First-principles data

amorphous InGaZnO4 with a low mass density of 4.75 g cm⁻³, Ga atom (bonded to 4 O; 3.59 Å from the defect) at interstitial H (charge -1; as a hydroxyl; nearest metals Zn at 2.5 Å, In at 2.8 Å, Ga at 2.9 Å, In at 2.9 Å and Ga at 3.5 Å) by r2SCAN meta-GGA (remark: not checked against measurements; a learned potential made the glass; it may ionize in a larger cell; metals trap two of the electrons, and in HSE06 such forms are almost never as stable as charge +1; includes a lasting rearrangement of the glass; without the cell's charged background, about 0.2 eV higher per unit of positive charge; with the core hole its sign may differ) => initial-state gallium 1s core-electron binding energy minus its mean value in the film without defects 0.09 eV, ΔEB(Ga 1s, initial state) with respect to the same site in the defect-free cell 0.09 eV